{"compound": "tetragonal ZrNiGe", "space_group": "P4/nmm", "system": "As at the Ge position (AsGe), 1 in 8", "method": "r2SCAN+SOC", "ΔE_sub [eV]": -0.62}
{"compound": "TaW6Mo", "space_group": "P4/mmm", "system": "Zr substituting for Ta, 1 in 4", "method": "HSE06", "remark": "doubtful: it includes the strain energy of another functional's geometry", "ΔE_sub [eV]": 0.84}
{"compound": "orthorhombic Ti2FePtSb2", "space_group": "Fdd2", "system": "As at the Sb position (AsSb), 1 in 8", "method": "HSE06", "remark": "doubtful: it includes the strain energy of another functional's geometry", "ΔE_sub [eV]": -0.15}
{"compound": "fcc Ir", "space_group": "Fm-3m", "system": "Ge substituting for Ir, 1 in 27", "method": "vdW-DF-cx", "remark": "doubtful: it includes the strain energy of another functional's geometry", "ΔE_sub [eV]": 0.52}